Compound; Symmetry; Case; Method; Remark; Result
SOCl2 adsorbed on amorphous HfO2 with 6.7 OH per nm²; -; coverage 0.84 per nm², intact; ωB97M-V//r2SCAN+rVV10; "not checked against measurements; one small patch, and a learned potential made the glass; at best metastable, as a reacted form is lower in r2SCAN+rVV10"; adsorption energy E_ads (negative = exothermic) -0.95 eV
single Rh atom on free-standing graphene with a C monovacancy whose 3 edge atoms are substituted by N; -; where it lands, in a periodic sheet of 71 atoms; r2SCAN+rVV10; -; work function Φ from the vacuum level on the atom's side 3.88 eV
tungsten on the Al sublattice at the Σ3 (112)[1-10] symmetric tilt grain boundary in NiAl with the CsCl structure; -; 1.24 solute atoms per nm²; PBEsol + Landauer transport; "the same calculation in r2SCAN missed its lab check on pure metals' clean boundaries; may not be converged"; "additional specific resistance due to the solute 0.301 fΩ m²; areal resistance 0.582 fΩ m²; mean electron reflectance 37.9 %; specific Landauer conductance (per unit area) 0.6519 ×10¹⁵ S/m²"
Rh; Fm-3m; Ar migration by the interstitial mechanism; r2SCAN+rVV10 on rescaled r2SCAN geometries; "not checked against measurements; the small cell strains the interstitial, raising its energy; the small cell strains the saddle, raising its energy"; "migration barrier for 3D diffusion without ZPE correction 0.65 eV; 3D diffusion barrier with r2SCAN zero-point correction 0.63 eV"